formula, space group, case, method, remark, result
BaB6, Pm-3m, "(311) surface, 5.1 Å film", r²SCAN, -, valence band maximum below the vacuum level 3.02 eV
tetragonal IrTi2Ge2, No. 128, "neutral Ir monovacancy (VIr), supercell of 40 atoms", optB88-vdW, -, N(E) within ~0.4 eV of E_F 0.744 states/eV per atom
HfTi2Al4, I4/mmm, "(101) surface, 12.4 Å film", r²SCAN, -, surface energy per unit area 1.85 J/m2
corundum-type In2O3 (11-20) surface, -, 11.0 Å thick film, MACE-MPA-0 (machine-learned potential), -, surface energy per unit area 1.22 J/m2
hexagonal Zn3Mg4 (0001) surface, No. 176, 11.5 Å thick film, optPBE-vdW, doubtful: it includes the strain energy of another functional's geometry, surface energy per unit area 0.64 J/m2
rhombohedral Ni7Pd (11-20) surface, No. 166, 6.3 Å thick film, GGA-PBEsol, -, surface energy per unit area 2.40 J/m2
monoclinic Sn3TaS4Se4, No. 10, "Te on the S site (TeS) (next to 2 Sn and 1 Ta), 1/8 substitution", HISS, -, N(E) within ~0.4 eV of E_F 0.157 states/eV per atom
rhombohedral MgCN2 (11-20) surface, No. 166, 8.2 Å thick film, BLYP, -, valence band maximum below the vacuum level 5.10 eV
tetragonal W3VTa2 (110) surface, No. 123, 8.9 Å thick film, r2SCAN+SOC, -, N(E) within ~0.2 eV of E_F 0.863 states/eV per atom
hexagonal Co3CaB2, No. 191, "Lu on the Ca site (LuCa), 1/6 substitution", r2SCAN+SOC, -, N(E) within ~0.4 eV of E_F 0.405 states/eV per atom
1T-PdTe2, -, "Co on the Pd site (CoPd), 1/9 substitution", HSE, -, N(E) within ~0.4 eV of E_F 0.361 states/eV per atom
orthorhombic Sn2InPd2RhY3 (010) surface, No. 38, 19.9 Å thick film, SOGGA, -, calculated band gap 0.00 eV
monoclinic MoCrY2CSi2 (010) surface, No. 8, 9.3 Å thick film, r²SCAN, -, N(E) within ~0.2 eV of E_F 0.438 states/eV per atom
monoclinic V2MgO2F8, No. 12, "sheet, 1L", HSE06+D3(BJ), -, electron affinity 5.69 eV
hexagonal V2NAs (11-20) surface, No. 194, 6.1 Å thick film, HSE, -, calculated band gap 0.00 eV
tetragonal RuMoNb6 (100) surface, No. 139, 11.3 Å thick film, SevenNet-0 (machine-learned potential), -, surface energy per unit area 2.28 J/m2
triclinic W2La2O9, No. 2, "Ag on the W site (AgW) (5-fold site), 1/4 substitution", vdW-DF2, -, calculated E_gap (HOMO-LUMO) 0.339 eV
tetragonal RhRuLaAs2, No. 119, "neutral Rh monovacancy (VRh), supercell of 25 atoms", r2SCAN-L, -, N(E) within ~0.4 eV of E_F 0.556 states/eV per atom
Ca2Mg3Y, P4/mmm, "(110) surface, 8.1 Å film", GGA-PBEsol, -, surface energy per unit area 0.77 J/m2
tetragonal BiZr (100) surface, No. 129, 11.9 Å thick film, LDA, -, calculated band gap 0.00 eV
trigonal Bi2ZrHf3P2 (11-20) surface, No. 156, 7.6 Å thick film, HSEsol, doubtful: it includes the strain energy of another functional's geometry, surface energy per unit area 1.67 J/m2
monoclinic CrMgO4, No. 12, "neutral O interstitial (O_i), 24-atom simulation cell, with respect to the elemental phases", HSE, -, formation energy E_f 1.92 eV
orthorhombic RhBiO3 (001) surface, No. 62, 5.3 Å thick film, GGA-PBEsol, -, electron affinity 3.94 eV
Fe3Al, Fm-3m, "Ag substituting for Al, 1 in 8", r²SCAN, -, N(E) within ~0.4 eV of E_F 0.755 states/eV per atom; near-E_F spin polarization -56.32 %; total magnetic moment per cell 61.15 Bohr magnetons; highest spin magnetic moment among all atomic sites 2.765 Bohr magnetons
ZrMnPt2, -, "(100) film, about 8 Å thick, with Fe for the outermost Mn", PBEsol+DMFT, -, calculated band gap 0.00 eV
hexagonal AlAu2Hf, No. 194, -, HSE, -, calculated band gap 0.00 eV
orthorhombic ZnCdS2 (010) surface, No. 33, 11.9 Å thick film, WC, -, electron affinity 4.22 eV
hexagonal Pd6BaGe4, No. 187, "Sn on the Ge site (SnGe) (9-fold site), 1/12 substitution", r²SCAN, -, unit-cell edge length a 7.300 Å; lattice constant c 4.190 Å; average bond length at the dopant site (9 nearest neighbors) 2.715 Å; relative variation of the volume per atom 1.530 %
monoclinic SnHgAg2S2Te2, No. 5, "As on the S site (AsS), 1/8 substitution", HSE, -, calculated E_gap (HOMO-LUMO) 0.000 eV
hexagonal AuMn4C2As, No. 187, -, HSE, -, magnetic moment 1.49 μB/atom
Y4SiPTe2, P2/m, "neutral Y vacancy (next to 2 P, 1 Si and 3 Te), 32-atom cell", r2SCAN+SOC, -, N(E) within ~0.4 eV of E_F 0.166 states/eV per atom
tetragonal Pd5YMg2, No. 139, "In on the Mg site (InMg), 1/8 substitution", r²SCAN, -, N(E) within ~0.4 eV of E_F 0.320 states/eV per atom